TaPb<sub>2</sub>ScO<sub>6</sub> (Amm2) by DFT (PBEsol) → hole effective mass m<sub>h</sub>* harmonically averaged over directions 0.570 m0, Hill shear modulus 53.33 GPa, Young's modulus (Voigt–Reuss–Hill average) 139.5 GPa, Poisson's ratio from the Hill-averaged bulk and shear moduli 0.308, longitudinal sound speed in the polycrystalline material 4.628 km s⁻¹